DFT results

| Compound | Symmetry | System | Theory | Remark | Vertical optical ionization energy, electron to the conduction band, initial charge state -4 [eV] |
|---|---|---|---|---|---|
| monoclinic HfO2 | P21/c | C interstitial defect, net magnetization 1 μB (q = -3), 0 μB (q = -4), metastable geometry for q = -4 | r2SCAN | one charge is never the lowest (negative U); the same atoms are lower as another defect; such energies were too low in their lab check | 2.34 |